Q: What does DFT (LDA) give for Ag2 Al1 Co1 (P3m1, No. 156) (at a pressure of 2.5 GPa)?
A: The density of states within about 0.2 eV of the Fermi level is 0.702 states/eV per atom, the mean Fermi velocity is 3.669 10⁵ m/s, the spin polarisation near the Fermi level is -38.64 % and the largest spin moment on one atom is 1.048 μB.

Task: estimate the DFT-PBE result for L10 NiFe (P4/mmm) (started as P4/mmm).
Answer: density of states within about 0.2 eV of the Fermi level 0.632 states/eV per atom, mean Fermi velocity 4.527 10⁵ m/s, spin polarisation near the Fermi level -46.94 %, largest spin moment on one atom 2.652 μB and energy relative to the P4mm structure -24.59 meV/atom
Experimentally, Fe0.5Ni0.5 (alloy, Fm-3m) has an ordered moment of 2.6 μB (for Fe, neutron diffraction and magnetometry).

Q: What does DFT-r2SCAN give for Mg1 Si1 Sr1 (P4/nmm, No. 129)?
A: The density of states within about 0.2 eV of the Fermi level is 0.055 states/eV per atom, the shear modulus (Hill average) is 34.48 GPa, the Young's modulus (Hill average) is 82.62 GPa, the elastic constant C11 is 100.8 GPa, the elastic constant C12 is 12.02 GPa and the elastic constant C13 is 28.66 GPa.

Q: What does PBE+D3(BJ) give for Cl2 Nb1 P2 Sb1 (P-6m2, No. 187) (lattice fixed to that of SbVP2Cl2)?
A: The density of states within about 0.2 eV of the Fermi level is 0.626 states/eV per atom.